Computed values

Calculations on a C atom (in C12H29N3Ta; bonded to 3 H and C; one of 7 alike) of the adsorbed product of the step O-H* + Ta(NtBu)(NEt2)3 → O-Ta(NtBu)(NEt2)2* + HNEt2 on amorphous HfO2 surface at a coverage of 6.7 OH per nm² (coverage 0.84 per nm²) with r2SCAN ΔSCF on r2SCAN+rVV10 geometries (remark: its lab check passed, but had no case like this; one small patch, and a learned potential made the glass; the product may have lower forms) yield a core-level C 1s binding energy (from the vacuum level of the adsorbate-free surface, calibrated to one measured line) of 289.02 eV.
Calculations on the Re(Al) defect in sapphire (Al2O3) (charge +1, spin 3/2, about C3 symmetry, nucleus: Al with 6 O at 1.84 to 1.99 Å, 3.56 Å from the atom with the most spin, mean of 3 alike) with r2SCAN on HSE06 geometries (remark: the isotropic part lacks core polarization) yield an isotropic ²⁷Al hyperfine coupling a of 4.90 MHz and an axial ²⁷Al hyperfine coupling b (A∥ = a + 2b) of 0.76 MHz.
Calculations on CH3CH2OH* dissociation to CH3CH2O* and H* on Ir(111) with 1.9 preadsorbed methylcyclopentadienyl groups per nm² (1.61 nm² cell) with optB88-vdW//rev-vdW-DF2 (remark: the same calculation in rev-vdW-DF2 missed its lab check on clean surfaces' barriers; it binds differently on the clean surface; the clean surface's cell may differ in width) yield an energy of the transition state less that on the clean surface, both relative to the gas of 0.00 eV.
Calculations on a freestanding 6-cation-layer (100) slab cleaved from bulk C2/m β-Ga2O3 (indexed on a 12.2 × 3.0 × 5.8 Å cell, 2×1 cell, bare, doped with 1 Al for Ga per 35 Å² cell, dopants in the second cation layer) with PBEsol on r2SCAN+rVV10 geometries (remark: not checked against measurements) yield a solution energy (taking up corundum and giving off β-Ga2O3) of 0.179 eV per Al and a change on doping in the vacuum-level step (face near the dopants minus far face) of 0.00 eV.
Calculations on substitutional Hf on an In site near the amorphous HfO2/amorphous In3GaZn2O8 interface (6.6 Å into the amorphous In3GaZn2O8 from interface 1, at a site bonded to 6 O) with TASK (remark: one site in one model; shallow levels aren't counted) yield a stable charge across the gap of amorphous In3GaZn2O8 of 1 e.
With RPBE on r2SCAN geometries, we obtain for Sn on Hf's site in amorphous Hf41Si11N48 (mean over sites) (remark: not checked against measurements; a learned potential made the glass; some hops differ from the host atom's; sites were chosen for an easy hop of the host's atom) a binding energy to a neighbouring Hf vacancy (positive if they attract) of 0.15 eV.
Calculations on the gas-phase protolysis Ni(CH2CHCH2)Cp + CH3CH2OH → Ni(CH2CHCH2)(CH3CH2O) + CpH with ωB97M-V//ωB97X-D3(BJ) yield a Eckart tunneling factor at the highest transition state (100 °C) of 1, a Eckart tunneling factor at the highest transition state (200 °C) of 1, a Eckart tunneling factor at the highest transition state (300 °C) of 1 and a Eckart tunneling factor at the highest transition state (400 °C) of 1.
Calculations on Li(Ga)-S(O) in beta-Ga2O3 (C2/m) (charge +1, spin 1/2, on the Ga site with 4 O at a mean 1.84 Å and the O site with 3 Ga at a mean 1.91 Å, about C1 symmetry, nucleus: O with 1 Li at 1.79 Å and 2 Ga at 1.79 to 1.84 Å, 2.78 Å from the atom with the most spin) with r2SCAN on HSE06 geometries (remark: this charge is never the stable one) yield a quadrupole coupling eQVzz/h of ¹⁷O of -5.52 MHz and a net spin on the atom (in its Voronoi cell) of 0.044 electrons.
With PBEsol, we obtain for cubic MgAl2O4 (Fd-3m) (spinel structure, in shear on (111) along [-1-12], other stresses relaxed) (remark: not checked against measurements; in r2SCAN an instability sets in before the peak) an engineering shear strain at the peak stress of 29.4 %.
With transition-state theory on RPBE//r2SCAN+rVV10, we obtain for the reaction AsH2C(CH3)3(g) → AsHC(CH3)3* + H* (dissociative adsorption) at the two atoms of one dimer (bare Ge and bare Ge) on otherwise Cl-passivated Ge(001)-2×1 surface (2.56 nm² cell) (remark: r2SCAN+rVV10 missed its lab check on barriers) a log10 of the rate constant of crossing the barrier in s⁻¹ (from the adsorbed state, 300 °C) of 4.9, a log10 of the rate constant of crossing the barrier in s⁻¹ (from the adsorbed state, 400 °C) of 6.1 and a log10 of the rate constant of crossing the barrier in s⁻¹ (from the adsorbed state, 500 °C) of 7.0.
Calculations on Zr(In)-O(i) in bixbyite In2O3 (Ia-3) (charge -1, C1 symmetry, local vibrational mode: the highest of 5) with r2SCAN (remark: its lab check passed, but had no case like this) yield a harmonic wavenumber of 732 cm-1, a harmonic wavenumber (80-site cell, one k-point) of 753 cm-1, a harmonic wavenumber (¹⁸O in place of ¹⁶O at the defect's O) of 720 cm-1 and a harmonic wavenumber (¹⁸O in place of ¹⁶O at an O 2.50 Å from the defect's O) of 722 cm-1.
With HSE06, we obtain for the C(La) defect in A-type La2O3 (net spin 0 μB at charge +1 and 1 μB at charge 0) (remark: one charge is never the lowest (negative U); from an extrapolated curve; such values missed their lab check) a relaxation energy (charge 0, from the geometry of charge +1) of 1.09 eV and a Huang Rhys factor (charge 0, from the geometry of charge +1) of 38.
Calculations on the aqueous oxidation of the Si-H bond of Si(OH)3-H by ClO⁻ (3 further explicit waters, etchant at 1 mol/L, multistep oxidation) with r2SCAN-D4/SMD//B3LYP-D4 (remark: this method missed its lab check; the change with temperature is unreliable; only the oxidant's O transfer was searched, and its Cl transfer may be much faster) yield a log10 of the Eyring rate per bond in s⁻¹ (80 °C, 1 mol/L of etchant) of 6.8.
Calculations on HfCl4 + BBr3 → HfBrCl3 + BBr2Cl (gas-phase ligand exchange) with CCSD(T)//ωB97X-D3(BJ) (remark: not checked against measurements) yield a reaction enthalpy at 298 K of -8.7 kJ/mol.
Calculations on gaseous CClBrI (name: bromochloroiodomethyl radical) with binary-encounter-Bethe (BEB) theory on G0W0 levels//ωB97X-D3(BJ) (remark: not checked against measurements) yield a total electron-impact ionization cross section at 10 eV of 0.189 Å², a total electron-impact ionization cross section at 12 eV of 1.10 Å², a total electron-impact ionization cross section at 15 eV of 3.44 Å², a total electron-impact ionization cross section at 20 eV of 7.14 Å², a total electron-impact ionization cross section at 30 eV of 11.7 Å² and a total electron-impact ionization cross section at 50 eV of 14.7 Å².
With HSE06, we obtain for Mg(Ti)-Va(O) in rutile TiO2 (charge +1, spin 1/2, about C1 symmetry, nucleus: O with 2 Ti at 1.99 to 2.24 Å and 1 Mg at 2.00 Å, with the most spin) (remark: this charge is never the stable one) a net p spin on the atom (in its PAW sphere) of 0.697 electrons.
Calculations on Al on Y's site next to interstitial O in cubic Y2O3 (Ia-3) (charge +2, on the Y site with 6 O at 2.25 to 2.33 Å) with r2SCAN (remark: such values missed their lab check) yield an initial-state O 1s binding-energy shift from the perfect crystal (one atom 4.3 Å from the defect's centre) of 0.44 eV.
Calculations on SiH2I2(a) → SiH2I(a) + I(a) on Si-terminated NiSi2(111) predosed to a coverage of 15.6 Ni atoms/nm² (1.15 nm² cell) with RPBE//rev-vdW-DF2 yield a reverse activation barrier from the separately adsorbed products of 0.84 eV and an energy of the transition state relative to the gas-phase reactant of -1.23 eV.
Calculations on an O atom (bonded to 1 In and 2 Ga; 3.57 Å from the defect) at an O vacancy holding one H (charge -1; as H on metal; the missing O was bonded to 2 In and 2 Zn; nearest metals Zn at 1.8 Å, Zn at 2.0 Å, In at 2.1 Å, In at 2.6 Å and Zn at 3.8 Å) in a-InGaZnO4 with LAK on r2SCAN geometries (remark: such values missed their lab check; a learned potential made the glass; it may ionize in a larger cell; metals trap two of the electrons, and in HSE06 such forms are almost never as stable as charge +1) yield a quadrupole coupling C_Q of ¹⁷O of 4.72 MHz.
With r2SCAN+rVV10 with HSE06 band edges, we obtain for the Er(Al) defect in cubic ordered AlSb0.75As0.25 (P-43m) (an ordered alloy, in the growth that favours it most, with chemical potentials relative to the elements of -2.35 eV for Er and 0 eV for Al) (remark: not converged with the cell's size; the guest's 4f shell is frozen; not checked against measurements) a formation energy with Fermi level at valence band top (charge +1) of 2.27 eV.
With PBEsol on HSE06 geometries, we obtain for Fe(Ga)-N(i) in GaN (charge -1, spin 3/2, about Cs symmetry, nucleus: N with 1 N at 1.39 Å, 2 Ga at 1.86 to 2.03 Å and 1 Fe at 1.91 Å, part of the defect, 1.91 Å from the atom with the most spin, mean of 2 alike) an isotropic ¹⁴N hyperfine coupling a of 1.91 MHz, an axial ¹⁴N hyperfine coupling b (A∥ = a + 2b) of -1.41 MHz, a quadrupole coupling eQVzz/h of ¹⁴N of -3.20 MHz and a net spin on the atom (in its Voronoi cell) of -0.018 electrons.
Calculations on the reaction Si3H8* → SiH3SiHSiH3* + H* on Si-terminated tetragonal WSi2(112) precovered with 4.8 CH3 per nm² (1.24 nm² cell) with r2SCAN+rVV10//rev-vdW-DF2 (remark: not checked against measurements; the layer rearranges into a higher form than its reference, and a lower one may exist) yield a reaction energy (each species adsorbed separately) of 0.10 eV.
With r2SCAN, we obtain for vacancy-compensated Mg-doped Pca2₁ Hf0.75Zr0.25O2, Mg on 3.12% of cation sites and vacancies on 1.56% of O sites (stress-free, one quasi-random Hf23Zr8MgO63 cell) (remark: not checked against measurements) a lattice constant a of 5.248 Å, a lattice constant b of 5.038 Å and a lattice constant c of 5.079 Å.
Calculations on a Ga atom (bonded to 5 O; 2.42 Å from the defect) at interstitial H (charge -1; as a hydroxyl; nearest metals Ga at 2.4 Å, Ga at 2.6 Å, Ga at 2.7 Å, Zn at 3.0 Å and Ga at 3.2 Å) in amorphous GaZnO_x (Ga/Zn = 5/1) with r2SCAN (remark: not checked against measurements; a learned potential made the glass; metals trap two of the electrons; without the cell's charged background, about 0.2 eV higher per unit of positive charge; with the core hole its sign may differ) yield an initial-state Ga 1s binding-energy shift (relative to its element's mean in the defect-free film) of -0.10 eV and an initial-state Ga 1s binding-energy shift (relative to the same atom without the defect) of -0.41 eV.
Calculations on one Sc atom on free-standing monolayer 1T-ZrS2 with two S vacancies, one in each face and as close as they can be with HSE06+rVV10 on r2SCAN+rVV10 geometries (remark: the same calculation in r2SCAN+rVV10 missed its lab check; includes a lasting relaxation of the sheet; the empty opening is metastable; a lower state that displaces an atom of the sheet isn't counted) yield a binding energy (at its deepest site, against the free atom, positive if bound) of 4.44 eV and an energy relative to an adatom on the pristine sheet (at its deepest site) of -0.10 eV.
With HSE06, we obtain for interstitial O near the interface of amorphous HfO2 on amorphous SiO2 (6.0 Å into the amorphous HfO2 from interface 1, bonded to 2 O at charge +2, bonded to 3 Hf at charge -2) (remark: one site in one model) a net spin moment (charge state 0) of 0.00 μB, a length of the O atom's shortest bond, to O (charge state 0) of 1.434 Å and an intrinsic atomic orbital (IAO) charge of the O atom (charge state 0) of -0.42 e.
Calculations on SiHCl2* → SiHCl* + Cl* on Rh(100) with optB88-vdW//rev-vdW-DF2 (remark: the same calculation in rev-vdW-DF2 missed its lab check; further bonds break past the saddle) yield an activation barrier from the adsorbed reactant of 0.01 eV.
Calculations on wurtzite-phase CdSe (P6_3mc) with an Ga concentration of 4.9×10²⁰ cm⁻³ (2.78% of the Cd sites) (periodic array of neutral dopants, at the undoped r2SCAN+rVV10 lattice, no spin-orbit coupling) with HSE06 on r2SCAN geometries (remark: this method missed its lab check) yield a calculated change in the band gap on doping (between the host-like band edges) of -0.120 eV.
With DD-RSH-CAM, we obtain for K on Al's site in InAlP2 (P-4m2) an emission width at 300 K (electron capture at charge -1) of 0.30 eV.
Calculations on a lone In atom on unsupported monolayer 1H-MoS2 with one S vacancy on the upper face, under 2% in-plane biaxial tension with rev-vdW-DF2 on r2SCAN+rVV10 geometries (remark: the same calculation in r2SCAN+rVV10 missed its lab check) yield a binding energy (at its deepest site, against the free atom, positive if bound) of 2.55 eV and an energy relative to an adatom on the pristine sheet (at its deepest site) of -0.97 eV.
Calculations on interstitially incorporated H close to where an amorphous Al2O3 film meets a single layer of MoS2 (1.0 Å into the amorphous Al2O3 from interface 1, bonded to 1 O at charge +1, bonded to 1 S at charge -1) with TASK (remark: one site in one model; one charge is only metastable; not converged with the cell's size; its depth differs with its charge; the same calculation in HSE06 missed its lab check) yield a transition level above valence band of monolayer MoS2 (+1/-1) of 2.71 eV.
Calculations on Cl(O)-Y(Zr) in m-ZrO2 (charge -1, spin 1/2, on the O site with 3 Zr at a mean 2.09 Å, about C1 symmetry, nucleus: Zr with 6 O at 2.09 to 2.29 Å and 1 Cl at 2.46 Å, with the most spin) with DD-PBE0 on HSE06 geometries (remark: hardly checked against measurements for such a metal; the orbital term is left out, and may be large; the isotropic part lacks core polarization) yield an axial ⁹¹Zr hyperfine coupling b (A∥ = a + 2b) of 10.0 MHz.